At the PET-OMat-S (machine-learned potential) level, PbCdSe2 (space group No. 123) shows a C44 of 16.88 GPa, a Poisson's ratio (Hill) of 0.278, a polycrystalline P-wave velocity of 3.335 km/s, an isotropic aggregate VS of 1.851 km/s and a θD^el of 204.5 K.

According to PET-MAD-S 1.6 (machine-learned potential), Na3PSe4 (space group Pmn21) has a ΔEf of -0.84 eV per atom.